First-principles data

When solid Au(C12H27P)(C6H9) (C12H27P has SMILES CC(C)(C)P(C(C)(C)C)C(C)(C)C, C6H9 has SMILES [C-]#CC(C)(C)C) (molecular crystal, s.g. Pna2₁, 4 formula units per unit cell) is calculated with rev-vdW-DF2, the mean Au-C bond length is 1.991 Å, the mean Au-P bond length is 2.320 Å, the shortest intermolecular C-H contact is 2.69 Å, the shortest intermolecular H-H contact is 2.27 Å, the shortest intermolecular C-C contact is 3.61 Å and the shortest intermolecular Au-C contact is 3.85 Å.